Relaxed structures from a DFT study of Au on Si's site at the perfect screw dislocation in Si (Fd-3m)

They can include metastable forms and reference structures, such as a clean host or a free molecule. Learned potentials proposed many of the starting structures, and made any amorphous part.

The defect in the dipole's cell (AuSi575, charge -1), relaxed in r2SCAN:
576
Lattice="20.3435 -18.8596 1.9249 19.8426 18.8596 -1.9245 0 0 15.3992" pbc="T T T"
Si 28.891 9.824 -0.946
Si 13.286 8.959 -0.699
Si 26.658 9.079 -0.729
Si 13.281 6.604 -0.632
Si 15.505 9.768 -0.557
Si 24.409 13.015 -0.57
Si 17.767 5.873 -0.466
Si 24.446 5.927 -0.533
Si 19.985 6.682 -0.454
Si 19.975 9.039 -0.494
Si 22.196 9.846 -0.534
Si 15.503 12.126 -0.524
Si 22.187 12.205 -0.481
Si 17.72 12.931 -0.444
Si 17.797 3.519 -0.327
Si 17.692 15.286 -0.312
Si 19.902 16.104 -0.287
Si 13.573 -0.452 0.047
Si 15.74 0.361 -0.034
Si 39.029 0.382 0.015
Si 19.828 18.456 -0.038
Si 5.585 0.443 0.086
Si 32.294 0.361 0.072
Si 28.924 0.62 0.334
Si 24.684 -3.491 0.376
Si 13.508 -2.81 0.359
Si 5.479 2.787 0.361
Si 34.499 3.476 0.417
Si 26.918 -2.682 0.515
Si 11.321 -3.698 0.647
Si 32.26 2.697 0.602
Si 7.713 3.507 0.608
Si 11.308 -6.016 0.724
Si 7.709 5.882 0.7
Si 29.152 -6.665 0.818
Si 30.017 6.694 0.868
Si 30.021 9.047 0.936
Si 9.925 6.65 1.043
Si 9.928 9.014 0.96
Si 9.055 -6.678 1.051
Si 31.368 -5.903 1.173
Si 31.358 -3.531 1.237
Si 27.763 6.038 1.188
Si 12.167 9.751 1.185
Si 25.546 9.858 1.243
Si 12.205 2.675 1.346
Si 27.758 3.722 1.26
Si 14.413 5.838 1.338
Si 25.543 12.222 1.305
Si 6.759 -2.661 1.383
Si 16.635 6.64 1.434
Si 23.328 6.709 1.402
Si 16.628 8.997 1.384
Si 23.321 9.067 1.374
Si 18.848 9.804 1.43
Si 14.383 12.909 1.39
Si 4.54 -3.482 1.505
Si 33.585 -2.804 1.526
Si 25.585 2.802 1.521
Si 14.428 3.481 1.486
Si 21.109 5.903 1.477
Si 18.838 12.16 1.475
Si 21.055 12.969 1.468
Si 10.284 -0.547 1.605
Si 18.924 2.734 1.63
Si 21.136 3.547 1.606
Si 21.022 15.323 1.609
Si 25.571 0.437 1.8
Si 33.499 -0.457 1.881
Si 16.791 -0.433 1.947
Si 23.389 -0.376 1.891
Si 2.179 0.416 1.913
Si 12.406 0.353 1.882
Si 19 0.383 1.892
Si 35.713 0.363 1.944
Si 6.667 -0.338 2.032
Si 19.139 -16.125 2.191
Si 21.353 -15.308 2.208
Si 21.301 -3.534 2.196
Si 16.841 -2.784 2.18
Si 23.516 -2.719 2.235
Si 21.341 -12.952 2.337
Si 19.099 -6.697 2.335
Si 21.32 -5.89 2.341
Si 14.627 -3.585 2.289
Si 35.642 2.708 2.286
Si 4.352 3.574 2.287
Si 16.874 -12.218 2.385
Si 23.561 -12.148 2.408
Si 16.876 -9.858 2.429
Si 23.568 -9.789 2.437
Si 19.099 -9.054 2.382
Si 14.637 -5.939 2.422
Si 14.649 -13.019 2.481
Si 25.802 -6.624 2.502
Si 10.154 -2.769 2.515
Si 12.415 -9.079 2.633
Si 25.789 -8.981 2.57
Si 12.42 -6.732 2.637
Si 28.064 -3.49 2.563
Si 31.139 3.54 2.612
Si 28.041 -5.86 2.686
Si 8.809 2.865 2.655
Si 31.143 5.891 2.734
Si 28.829 0.604 2.834
Si 8.704 0.56 2.934
Si 28.892 9.844 2.914
Si 7.934 -5.859 3.043
Si 11.059 5.844 3.036
Si 32.516 -6.759 3.094
Si 28.898 2.907 3.112
Si 7.944 -3.491 3.16
Si 30.27 -2.76 3.191
Si 11.06 3.479 3.178
Si 13.287 6.622 3.223
Si 26.656 6.746 3.166
Si 13.282 8.982 3.155
Si 26.658 9.097 3.154
Si 24.442 5.936 3.326
Si 15.507 9.773 3.293
Si 22.193 9.84 3.313
Si 15.501 12.13 3.325
Si 24.406 13.004 3.27
Si 34.711 -3.593 3.445
Si 24.463 3.579 3.444
Si 17.761 5.865 3.381
Si 19.981 6.675 3.392
Si 19.973 9.032 3.353
Si 22.185 12.198 3.366
Si 17.718 12.937 3.409
Si 3.388 -2.715 3.488
Si 15.569 2.693 3.467
Si 17.786 3.509 3.517
Si 17.691 15.294 3.546
Si 36.922 -2.788 3.558
Si 22.253 2.77 3.552
Si 19.9 16.107 3.571
Si 26.793 -0.325 3.706
Si 3.228 -0.376 3.828
Si 20.121 -0.401 3.84
Si 36.876 -0.434 3.814
Si 15.613 0.352 3.822
Si 22.315 0.418 3.801
Si 19.825 18.456 3.848
Si 13.386 -0.459 3.928
Si 5.396 0.437 3.903
Si 32.511 0.366 3.904
Si 39.078 0.384 3.854
Si 22.483 -16.094 4.106
Si 17.964 -3.567 4.119
Si 20.177 -2.753 4.091
Si 30.392 -0.543 4.137
Si 18.019 -15.344 4.152
Si 24.654 -3.48 4.227
Si 13.495 -2.802 4.208
Si 5.465 2.795 4.213
Si 18.003 -12.986 4.286
Si 24.683 -12.932 4.335
Si 20.224 -12.179 4.272
Si 20.223 -9.82 4.309
Si 22.446 -9.015 4.347
Si 15.762 -6.721 4.334
Si 22.448 -6.655 4.292
Si 17.982 -5.921 4.254
Si 26.875 -2.658 4.338
Si 34.513 3.495 4.273
Si 15.76 -9.077 4.371
Si 24.672 -5.845 4.382
Si 32.293 2.694 4.42
Si 13.536 -12.227 4.453
Si 26.908 -12.151 4.503
Si 13.541 -9.876 4.512
Si 26.913 -9.796 4.512
Si 11.261 -3.52 4.462
Si 7.652 3.682 4.494
Si 11.267 -5.893 4.561
Si 7.667 6.001 4.565
Si 29.154 -6.687 4.676
Si 30.012 6.682 4.717
Si 29.144 -9.046 4.755
Si 9.931 9.018 4.811
Si 30.016 9.039 4.784
Si 9.05 -6.655 4.912
Si 9.922 6.661 4.888
Si 31.407 -6.023 4.999
Si 27.793 5.918 5.044
Si 31.418 -3.699 5.062
Si 27.798 3.551 5.135
Si 12.164 9.761 5.053
Si 25.528 9.887 5.098
Si 6.767 -2.692 5.205
Si 12.215 2.646 5.223
Si 14.415 5.819 5.185
Si 16.63 8.992 5.232
Si 23.313 9.071 5.225
Si 25.528 12.238 5.163
Si 14.385 12.903 5.245
Si 4.544 -3.499 5.344
Si 14.438 3.459 5.34
Si 21.101 5.906 5.327
Si 16.636 6.633 5.283
Si 23.317 6.714 5.254
Si 18.851 9.802 5.279
Si 18.842 12.161 5.324
Si 21.061 12.972 5.317
Si 33.6 -2.814 5.379
Si 25.578 2.793 5.375
Si 8.682 0.53 5.457
Si 18.913 2.735 5.476
Si 21.124 3.551 5.453
Si 21.032 15.329 5.459
Si 25.682 0.442 5.637
Si 33.657 -0.456 5.735
Si 6.56 -0.37 5.74
Si 16.789 -0.435 5.749
Si 23.462 -0.37 5.742
Si 18.981 0.383 5.715
Si 2.186 0.415 5.817
Si 35.821 0.36 5.795
Si 12.304 0.323 5.875
Si 19.155 -16.125 6.038
Si 16.835 -2.784 6.021
Si 21.367 -15.314 6.055
Si 14.622 -3.591 6.134
Si 21.299 -3.528 6.052
Si 23.515 -2.713 6.097
Si 35.667 2.702 6.127
Si 4.349 3.572 6.144
Si 21.349 -12.958 6.185
Si 16.881 -12.209 6.236
Si 19.102 -9.049 6.235
Si 19.099 -6.692 6.189
Si 21.319 -5.885 6.194
Si 14.658 -13.007 6.34
Si 23.569 -12.155 6.258
Si 16.88 -9.851 6.282
Si 23.566 -9.799 6.286
Si 25.791 -6.655 6.346
Si 14.636 -5.944 6.263
Si 25.794 -9.018 6.414
Si 12.411 -6.723 6.439
Si 28.013 -3.505 6.383
Si 8.817 2.752 6.362
Si 12.407 -9.078 6.456
Si 28.016 -5.872 6.529
Si 10.164 -2.878 6.509
Si 31.12 3.488 6.457
Si 30.353 -0.581 6.647
Si 31.132 5.858 6.573
Si 10.267 -0.573 6.783
Si 28.888 9.831 6.761
Si 7.916 -5.853 6.904
Si 30.261 -2.893 6.903
Si 11.042 5.839 6.879
Si 32.509 -6.746 6.982
Si 7.914 -3.489 7.04
Si 11.028 3.473 7.001
Si 26.649 6.742 6.971
Si 13.29 8.946 6.993
Si 26.653 9.089 6.977
Si 28.901 2.777 7.06
Si 13.283 6.595 7.063
Si 15.506 9.762 7.14
Si 24.409 13.016 7.134
Si 17.768 5.872 7.234
Si 24.437 5.934 7.168
Si 19.986 6.68 7.247
Si 19.975 9.037 7.206
Si 22.195 9.846 7.167
Si 15.503 12.119 7.174
Si 22.187 12.205 7.221
Si 34.711 -3.604 7.301
Si 3.406 -2.718 7.333
Si 15.587 2.701 7.328
Si 24.45 3.579 7.293
Si 17.718 12.93 7.257
Si 36.915 -2.787 7.417
Si 22.241 2.768 7.396
Si 17.798 3.518 7.374
Si 17.691 15.287 7.395
Si 19.9 16.104 7.418
Si 32.377 0.31 7.6
Si 22.288 0.414 7.62
Si 13.576 -0.452 7.747
Si 3.353 -0.376 7.696
Si 20.085 -0.403 7.674
Si 26.647 -0.377 7.673
Si 36.858 -0.437 7.709
Si 15.745 0.36 7.666
Si 39.046 0.383 7.727
Si 19.814 18.454 7.686
Si 5.581 0.441 7.79
Si 20.164 -2.753 7.942
Si 28.755 0.551 7.923
Si 22.479 -16.092 7.97
Si 18.033 -15.339 7.998
Si 17.952 -3.564 7.968
Si 18.009 -12.985 8.134
Si 20.227 -12.18 8.118
Si 22.441 -6.664 8.142
Si 17.971 -5.92 8.104
Si 24.649 -3.506 8.079
Si 13.509 -2.81 8.059
Si 5.476 2.785 8.063
Si 34.512 3.467 8.107
Si 24.685 -12.932 8.195
Si 20.224 -9.824 8.158
Si 15.753 -9.079 8.222
Si 22.444 -9.021 8.196
Si 15.751 -6.722 8.186
Si 24.664 -5.865 8.23
Si 26.868 -2.701 8.214
Si 32.294 2.642 8.236
Si 13.521 -12.224 8.303
Si 11.322 -3.696 8.348
Si 7.711 3.505 8.309
Si 26.901 -12.134 8.401
Si 13.524 -9.86 8.359
Si 26.907 -9.784 8.389
Si 11.308 -6.014 8.425
Si 7.707 5.879 8.4
Si 29.146 -6.683 8.521
Si 29.144 -9.045 8.606
Si 30.014 6.675 8.564
Si 30.021 9.034 8.633
Si 9.924 6.645 8.743
Si 9.926 9.007 8.66
Si 9.054 -6.673 8.755
Si 31.368 -5.933 8.856
Si 31.358 -3.569 8.931
Si 27.753 3.687 8.946
Si 27.762 6.007 8.876
Si 12.169 9.733 8.873
Si 25.545 9.858 8.949
Si 12.205 2.676 9.046
Si 14.412 5.839 9.039
Si 25.543 12.222 9.009
Si 6.759 -2.66 9.085
Si 16.636 6.639 9.134
Si 23.327 6.71 9.107
Si 16.628 8.995 9.084
Si 23.319 9.068 9.076
Si 18.847 9.803 9.13
Si 14.379 12.898 9.085
Si 4.539 -3.482 9.209
Si 33.58 -2.821 9.223
Si 25.567 2.796 9.217
Si 14.428 3.481 9.187
Si 21.109 5.903 9.18
Si 18.836 12.159 9.176
Si 21.053 12.968 9.169
Si 10.285 -0.546 9.305
Si 18.923 2.734 9.334
Si 21.134 3.546 9.312
Si 21.021 15.322 9.312
Si 33.449 -0.482 9.548
Si 25.494 0.437 9.515
Si 23.335 -0.382 9.599
Si 35.668 0.347 9.634
Si 2.168 0.413 9.626
Si 12.408 0.353 9.582
Si 19.001 0.384 9.6
Si 16.793 -0.432 9.652
Si 6.668 -0.337 9.734
Si 19.144 -16.124 9.896
Si 21.356 -15.309 9.911
Si 21.29 -3.539 9.901
Si 16.841 -2.785 9.883
Si 23.501 -2.723 9.943
Si 21.341 -12.954 10.038
Si 19.094 -6.701 10.036
Si 21.313 -5.894 10.043
Si 14.627 -3.587 9.99
Si 35.633 2.694 9.987
Si 4.348 3.571 9.99
Si 16.875 -12.221 10.083
Si 23.56 -12.152 10.109
Si 16.875 -9.862 10.13
Si 23.563 -9.795 10.137
Si 19.097 -9.058 10.083
Si 14.636 -5.942 10.123
Si 14.651 -13.027 10.177
Si 25.789 -6.639 10.201
Si 10.155 -2.768 10.216
Si 12.414 -9.086 10.332
Si 25.782 -8.992 10.271
Si 12.419 -6.737 10.336
Si 28.038 -3.518 10.251
Si 31.149 3.478 10.28
Si 28.023 -5.88 10.383
Si 28.79 0.549 10.405
Si 8.809 2.867 10.355
Si 31.148 5.846 10.415
Si 8.706 0.562 10.633
Si 28.894 9.835 10.611
Si 7.933 -5.858 10.745
Si 11.058 5.846 10.737
Si 32.518 -6.785 10.779
Si 30.251 -2.81 10.844
Si 28.906 2.841 10.774
Si 7.944 -3.49 10.861
Si 11.06 3.48 10.879
Si 13.285 6.627 10.924
Si 26.667 6.72 10.864
Si 13.28 8.988 10.857
Si 26.664 9.078 10.851
Si 24.445 5.931 11.028
Si 15.506 9.773 10.993
Si 22.192 9.839 11.015
Si 15.495 12.129 11.025
Si 24.406 13.004 10.971
Si 34.7 -3.607 11.146
Si 24.468 3.575 11.149
Si 17.761 5.865 11.083
Si 19.98 6.675 11.094
Si 19.971 9.032 11.054
Si 22.185 12.197 11.067
Si 17.713 12.936 11.107
Si 3.387 -2.715 11.19
Si 15.569 2.695 11.169
Si 17.786 3.509 11.22
Si 17.684 15.293 11.243
Si 36.905 -2.792 11.259
Si 22.257 2.766 11.257
Si 19.894 16.106 11.27
Si 26.779 -0.335 11.368
Si 3.23 -0.376 11.532
Si 36.795 -0.444 11.538
Si 15.614 0.353 11.525
Si 22.317 0.416 11.527
Si 19.812 18.456 11.543
Si 13.386 -0.459 11.629
Si 20.122 -0.401 11.555
Si 32.392 0.315 11.571
Si 5.397 0.437 11.606
Si 39.021 0.375 11.57
Si 30.265 -0.62 11.74
Si 22.479 -16.096 11.812
Si 17.963 -3.569 11.823
Si 20.176 -2.754 11.798
Si 18.01 -15.352 11.854
Si 24.661 -3.483 11.926
Si 13.495 -2.803 11.908
Si 5.465 2.795 11.914
Si 17.998 -12.993 11.987
Si 24.681 -12.935 12.037
Si 20.219 -12.183 11.973
Si 20.221 -9.824 12.01
Si 22.445 -9.017 12.048
Si 15.76 -6.725 12.035
Si 22.446 -6.657 11.992
Si 17.98 -5.924 11.956
Si 26.883 -2.658 12.037
Si 34.482 3.471 11.972
Si 13.533 -12.242 12.149
Si 15.757 -9.083 12.07
Si 24.67 -5.847 12.082
Si 32.26 2.65 12.123
Si 26.905 -12.156 12.204
Si 13.538 -9.888 12.21
Si 26.909 -9.802 12.212
Si 11.261 -3.522 12.161
Si 7.652 3.684 12.195
Si 11.268 -5.896 12.26
Si 7.668 6.002 12.267
Si 29.149 -6.699 12.372
Si 30.023 6.657 12.407
Si 29.139 -9.054 12.455
Si 9.931 9.021 12.513
Si 30.02 9.021 12.476
Si 9.051 -6.662 12.609
Si 9.922 6.664 12.59
Si 31.409 -6.065 12.68
Si 31.407 -3.76 12.721
Si 27.811 5.88 12.738
Si 27.827 3.502 12.826
Si 12.161 9.771 12.758
Si 25.532 9.878 12.793
Si 6.768 -2.692 12.904
Si 12.214 2.647 12.923
Si 14.411 5.826 12.887
Si 16.628 8.995 12.933
Si 23.315 9.068 12.925
Si 25.53 12.231 12.859
Si 14.38 12.906 12.947
Si 4.546 -3.499 13.044
Si 14.436 3.464 13.04
Si 21.103 5.905 13.028
Si 16.634 6.636 12.984
Si 23.321 6.71 12.955
Si 18.85 9.803 12.979
Si 18.84 12.161 13.021
Si 21.06 12.972 13.015
Si 33.566 -2.838 13.067
Si 25.598 2.781 13.072
Si 8.685 0.531 13.155
Si 18.916 2.735 13.178
Si 21.128 3.55 13.156
Si 21.032 15.329 13.155
Si 25.749 0.438 13.345
Si 6.565 -0.369 13.438
Si 18.982 0.383 13.424
Si 33.461 -0.496 13.473
Si 16.79 -0.435 13.453
Si 23.51 -0.37 13.454
Si 35.681 0.334 13.527
Si 2.178 0.415 13.514
Si 12.302 0.323 13.575
Si 19.139 -16.132 13.743
Si 16.834 -2.785 13.722
Si 21.356 -15.32 13.758
Si 14.621 -3.592 13.834
Si 21.31 -3.527 13.755
Si 23.531 -2.714 13.8
Si 35.626 2.687 13.835
Si 4.348 3.574 13.844
Si 21.344 -12.962 13.887
Si 16.87 -12.219 13.936
Si 19.099 -9.052 13.935
Si 19.101 -6.694 13.89
Si 21.323 -5.885 13.895
Si 14.647 -13.025 14.04
Si 23.566 -12.156 13.959
Si 16.876 -9.858 13.982
Si 23.569 -9.798 13.987
Si 25.803 -6.648 14.041
Si 14.635 -5.946 13.963
Si 25.798 -9.013 14.115
Si 12.411 -6.728 14.137
Si 28.058 -3.483 14.075
Si 8.819 2.753 14.062
Si 12.408 -9.085 14.153
Si 28.032 -5.854 14.222
Si 10.164 -2.88 14.208
Au 30.42 -0.53 14.226
Si 31.13 3.512 14.172
Si 31.14 5.872 14.282
Si 10.266 -0.574 14.482
Si 7.917 -5.857 14.6
Si 30.328 -2.921 14.568
Si 11.042 5.842 14.58
Si 32.501 -6.735 14.689
Si 7.914 -3.492 14.737
Si 11.029 3.475 14.701
Si 26.66 6.73 14.662
Si 28.927 2.815 14.799
Si 34.696 -3.6 14.993
Si 3.407 -2.717 15.03
Si 15.586 2.702 15.026
Si 24.466 3.571 14.989
Si 36.904 -2.79 15.113
Si 22.253 2.766 15.094
Si 22.315 0.413 15.32
Si 3.358 -0.374 15.386
Si 20.103 -0.402 15.375
Si 26.808 -0.353 15.376
Si 36.832 -0.44 15.392
Si 20.17 -2.752 15.64
Si 22.477 -16.091 15.669
Si 18.005 -15.354 15.7
Si 17.956 -3.562 15.668
Si 17.997 -12.995 15.834
Si 20.219 -12.185 15.818
Si 22.454 -6.658 15.841
Si 17.974 -5.918 15.803
Si 24.686 -12.93 15.895
Si 20.223 -9.826 15.857
Si 15.755 -9.076 15.921
Si 22.447 -9.017 15.895
Si 15.753 -6.72 15.885
Si 24.68 -5.854 15.926
Si 13.525 -12.216 16.003
Si 26.903 -12.129 16.102
Si 13.527 -9.855 16.059
Si 26.913 -9.778 16.09
Si 29.148 -9.03 16.307
